DFT results

Task: estimate the HSEsol result for Ba6Sn2NBr (P21/c).
Answer: average volume per atom 37.9 Å^3/atom

Task: estimate the r2SCAN+rVV10 with the gap of HSE06, with independent particles result for Ir7PtBi6Sb3S7 (R3).
Answer: extinction coefficient k of the film at 248 nm 2.64 and refractive index n of the film at 248 nm 2.82

Q: What does r2SCAN+rVV10 give for YPd2Au (P4/mmm)?
A: The bulk modulus is 143 GPa.

Q: What does HSE06 hybrid DFT give for CsCl2F (R3m) (wavelength: 193)?
A: The optical birefringence at a wavelength of 193 nm based on the HSE06 electronic structure is 1.105.

Task: estimate the HSE06 hybrid DFT result for MgAl2SiN4 (I-42m).
Answer: net magnetic moment μ 0.00 μB/atom

Task: estimate the r2SCAN meta-GGA result for the (011) surface of RbIrNbO6 (P2) (remark: may be polar).
Answer: specific surface energy 0.72 J/m2

Q: What does r2SCAN meta-GGA give for the (11-23) surface plane of LiBeP (R3m)?
A: The specific surface energy is 0.85 J/m2.

Task: estimate the HSE06 hybrid DFT result for Li3Nb3MoRu4Ge4 (Cm).
Answer: theoretical band gap 0.71 eV

Task: estimate the r2SCAN meta-GGA result for ScMgZn2 (Fm-3m).
Answer: average volume per atom 17.4 Å^3/atom

Task: estimate the HSE06 hybrid DFT result for Ca2OBr2 (Pnma).
Answer: theoretical band gap 5.26 eV

Q: What does r2SCAN, from the Fermi surface give for Ta2V3Si (P63/mmc)?
A: The average unscreened plasma frequency is 3.45 eV.

Task: estimate the r2SCAN meta-GGA result for ZrNb13N (P4/nmm).
Answer: average volume per atom 17.3 Å^3/atom